| compound | space group | case | theory | local magnetic moment on Cd [μ_B] |
|---|---|---|---|---|
| cubic Ni | Fm-3m, no. 225 | Cd impurity on the (111) surface, unreconstructed, with the B step (close-packed, with a triangular microfacet), on the vicinal (332) surface with terraces 11.3 Å wide, one Cd per 7.3 Å of step, with Cd as an adatom on the terrace, in an hcp hollow | PBEsol | 0.0 |